First-principles data

HfO2/SiO2/strained-Si0.75Ge0.25(001) stack (Si in-plane lattice parameter), O atom (bonded to 2 Si at 1.64 to 1.65 Å with an angle of 137°; 2.6 Å from the defect's centre; 0.2 Å into the Si0.75Ge0.25 from the Si0.75Ge0.25/SiO2 interface at the channel's lower face) at interstitial H (charge +1; 1.4 Å into the amorphous SiO2 from the Si0.75Ge0.25/SiO2 interface at the channel's lower face) in a stack by HSE06 ΔSCF (remark: atoms' shifts narrowly missed their lab check; one small model of the interface; the alloy is an ordered stand-in; not converged with the cell's size) -> O 1s chemical shift relative to the same atom in the absence of the defect 0.30 eV
amorphous InZnO_x (In/Zn = 5/1), O atom (neighbours In at 2.12 Å (which has 6 O), In at 2.17 Å (5 O), In at 2.17 Å (5 O), In at 2.43 Å (6 O); 3.64 Å from the defect) at an O vacancy holding one H (charge +1; as H on metal; the missing O was bonded to 3 In; nearest metals In at 1.9 Å, In at 2.0 Å, In at 2.1 Å, Zn at 3.5 Å and In at 3.5 Å) by LAK ΔSCF on r²SCAN geometries (remark: not checked against measurements; a learned potential made the glass; without the cell's charged background, about 0.2 eV higher per unit of positive charge) -> O 1s binding energy relative to the average for oxygen in the defect-free film -0.30 eV
a-ZrO2/a-Al2O3 stack, O atom (bonded to 4 Zr at 2.04 to 2.30 Å; 2.4 Å from the defect's centre; 6.0 Å into the amorphous ZrO2 from the other interface) at an O vacancy (charge +1; spin moment 1 μB; 5.7 Å into the amorphous ZrO2 from the interface) in a stack by r²SCAN ΔSCF on HSE06 geometries (remark: atoms' shifts narrowly missed their lab check; one small model of the interface; the mean of any spin-split line) -> O 1s chemical shift relative to the same atom in the absence of the defect 0.43 eV
HfO2/Ge(001), O atom (bonded to 2 Hf at 1.95 to 2.01 Å with an angle of 166°; 3.6 Å from the defect's centre; 2.5 Å into the amorphous HfO2 from the interface) at a Ge dangling bond (backed by two Ge and one O) with added Cl (charge 0; 0.1 Å into the amorphous HfO2 from the interface) in a stack by PBEsol ΔSCF on HSE06 geometries (remark: atoms' shifts narrowly missed their lab check; one small model of the interface) -> O 1s BE shift (reference: mean peak position inside the amorphous HfO2, defect absent) -1.07 eV, initial-state component of the O 1s binding-energy shift, referenced to the average peak position inside the pristine a-HfO2 -0.76 eV, final-state shift ΔEFS(O 1s) vs. the mean line inside a-HfO2 without the defect -0.31 eV